Simulation summary

clean TiN(100), tricarbonyl(trimethylenemethane)ruthenium adsorbed on a full inhibitor layer of butanal (bound by butanal → C4H7O* + ½ H2; 5.6 per nm²), less one molecule per cell,, 1.78 nm² supercell by r2SCAN+rVV10 → shortest distance from the molecule's C to an inhibitor's H 2.63 Å, h(Ru) of the precursor above the uppermost heavy atom of the unperturbed layer 0.6 Å, Bader net charge of the adsorbate -0.02 e
amorphous SiO2 with 4.1 OH per nm², (1,3-cyclohexadiene)(p-cymene)ruthenium adsorbed on a full inhibitor layer of bis(dimethylamino)dimethylsilane (bound by SiMe2(NMe2)2 + H* → SiC4H12N* + C2H7N; 2.1 per nm²), less one molecule per cell,, 1.45 nm² cell by r2SCAN+rVV10 (remark: one patch of a glass that a learned potential made; the reference layer relaxed to a lower form; the slab has a lower form) → shortest distance from the molecule's C to an inhibitor's H 2.71 Å, h(Ru) of the precursor above the uppermost heavy atom of the unperturbed layer 0.0 Å, Bader net charge of the adsorbate 0.02 e
bare Ru(0001) surface, bis(ethylcyclopentadienyl)ruthenium adsorbed on a full inhibitor layer of methoxytrimethylsilane (bound by SiMe3(OMe) → SiC4H11O* + ½ H2; 2.5 per nm²), 1.57 nm² supercell by r2SCAN+rVV10 → shortest distance from the molecule's C to an inhibitor's H 2.66 Å, h(Ru) of the precursor above the uppermost heavy atom of the unperturbed layer 2.7 Å, Bader net charge of the adsorbate 0.01 e
bare Mo(110), Mo(C6H6)2 adsorbed on a full inhibitor layer of (dimethylamino)trimethylsilane (bound by SiMe3(NMe2) → SiC5H14N* + ½ H2; 2.0 per nm²), 1.54 nm² cell by r2SCAN+rVV10 → shortest distance from the molecule's C to an inhibitor's H 2.62 Å, h(Mo) of the precursor above the uppermost heavy atom of the unperturbed layer 2.4 Å, Bader net charge of the adsorbate 0.01 e